Calculated properties

4H-SiC (space group No. 186), Be_Si–H_i center, 4H polytype, charge 0, spin 1/2, on the quasi-cubic site of Si, about C1 symmetry, nucleus: Si with 4 C at 1.87 to 1.92 Å, 1.87 Å from the atom with the most spin | PBEsol on HSE06 geometries (remark: the isotropic part lacks core polarization) | isotropic hyperfine constant a(²⁹Si): 10.5 MHz | anisotropic ²⁹Si hyperfine constant b (A∥ = a + 2b): -1.05 MHz
diamond cubic Si, substitutional Au next to interstitial vanadium, charge 0, spin 1, about C3v symmetry, nucleus: Si with 4 Si at 2.32 to 2.42 Å and 1 V at 2.51 Å, 2.51 Å from the atom with the most spin, mean of 3 alike | DFT-HSE06 (remark: the isotropic part lacks core polarization) | isotropic hyperfine constant a(²⁹Si): 32.2 MHz | anisotropic ²⁹Si hyperfine constant b (A∥ = a + 2b): 2.13 MHz